When the (010) surface of TaRu2 (space group Pnma) is calculated with r²SCAN, the work function is 4.6 eV.
We ran r²SCAN on the (20-25) surface of Hf6Al7 (space group R-3m) and found that its work function is 3.8 eV.
We ran r²SCAN on the La<sub>3</sub>CuO (001) surface (space group Cmcm) and found that its work function is 2.5 eV.
We ran r²SCAN on the Ti<sub>3</sub>Si<sub>4</sub> (114) surface (space group Cmcm) and found that its work function is 4.3 eV.
When the Pt<sub>5</sub>ZnAs (113) surface (space group P4/mmm) is calculated with r²SCAN, the work function is 5.2 eV.
We ran r²SCAN on the Rh<sub>2</sub>ZrGa (213) surface (space group I4/mmm) and found that its work function is 4.2 eV.
When the BaSrAuGe<sub>3</sub> (110) surface (space group Fmmm) is calculated with r²SCAN, the work function is 3.1 eV.
When the (113) surface of NbCuSi2 (space group P4/nmm) is calculated with r²SCAN, the work function is 4.6 eV.
We ran r²SCAN on the HfZrNiP (10-1) surface (space group P2<sub>1</sub>/m) (no spin) and found that its work function is 3.1 eV.
We ran r²SCAN on the (102) surface of Mn3Fe (space group Pmmm) and found that its work function is 4.3 eV.
When the Ti<sub>6</sub>O<sub>2</sub>N (11-21) surface (space group P-31m) is calculated with r²SCAN, the work function is 4.0 eV.
We ran r²SCAN on the (301) surface of NiIr8 (space group I4/mmm) (no spin) and found that its work function is 5.5 eV.
We ran r²SCAN on the Zr<sub>7</sub>In<sub>3</sub>N<sub>2</sub> (010) surface (space group Cmmm) and found that its work function is 3.9 eV.
When the TaV (111) surface (space group Cmmm) is calculated with r²SCAN, the work function is 4.7 eV.
When the Pd<sub>3</sub>Hg (112) surface (space group I4/mmm) is calculated with r²SCAN, the work function is 4.9 eV.
When the Nd<sub>2</sub>Bi (112) surface (space group I4/mmm) is calculated with r²SCAN+rVV10, the work function is 3.2 eV.